LiInAuSn (F-43m) by LDA => E_form -0.26 eV/atom